Calculated properties

crystal, symmetry, case, theory, surface formation energy [J/m2]
orthorhombic Mo3CoB3(130) slab, "Cmcm, No. 63", no spin, r2SCAN meta-GGA, 3.12
orthorhombic CaY2O4(102) slab, "Pnma, No. 62", -, r2SCAN meta-GGA, 1.24
orthorhombic Ag3Sn(010) slab, -, -, r2SCAN meta-GGA, 0.80
tetragonal Sc4AuCd3(111) slab, "P4/mmm, No. 123", -, r2SCAN meta-GGA, 1.32
TiRh, P4/mmm, (101) surface, r2SCAN meta-GGA, 1.76
rhombohedral NaBS2(0001) slab, "R-3c, No. 167", -, r2SCAN+rVV10, 0.28
orthorhombic Co3Al2Sn2(100) slab, "Immm, No. 71", -, r2SCAN meta-GGA, 1.30
monoclinic HfNb6Mo2(100) slab, "C2/m, No. 12", -, r2SCAN meta-GGA, 2.48
A15 Ta3Sn(210) slab, -, -, r2SCAN meta-GGA, 2.24
cubic Dy2V2O7(111) slab, "Fd-3m, No. 227", -, r2SCAN meta-GGA, 0.94
tetragonal KInTe2(110) slab, "I4/mcm, No. 140", -, r2SCAN+rVV10, 0.31
rhombohedral Mg2Rh3Si(11-23) slab, "R-3m, No. 166", -, r2SCAN meta-GGA, 1.59
hexagonal YNi4Ga6(21-31) slab, "P-6m2, No. 187", no spin, r2SCAN meta-GGA, 1.44
hexagonal SrPt2B(11-21) slab, "P6222, No. 180", -, r2SCAN meta-GGA, 1.07
tetragonal Mg15HgIn4(113) slab, "P4/mmm, No. 123", -, r2SCAN meta-GGA, 0.66
tetragonal Mn2Fe5Al(001) slab, "P4/mmm, No. 123", -, r2SCAN meta-GGA, 2.32
monoclinic Ca2MoO5(111) slab, "C2, No. 5", -, r2SCAN meta-GGA, 0.77
P4S10, P-1, (011) surface, r2SCAN+D4, 0.11
tetragonal MnGaGe(100) slab, "P4/nmm, No. 129", -, r2SCAN meta-GGA, 1.04
tetragonal TiZn2Sn(110) slab, "P4/mmm, No. 123", -, r2SCAN meta-GGA, 1.04
tetragonal Mn5B3(103) slab, "I4/mcm, No. 140", -, r2SCAN meta-GGA, 2.50
cubic Mo6ZnSi(110) slab, "Pm-3, No. 200", -, r2SCAN meta-GGA, 2.90
cubic Ag3ZrTe4(311) slab, "P-43m, No. 215", -, r2SCAN meta-GGA, 0.37
tetragonal Sr3Ga2O6(101) slab, "I4/mmm, No. 139", -, r2SCAN+rVV10, 1.10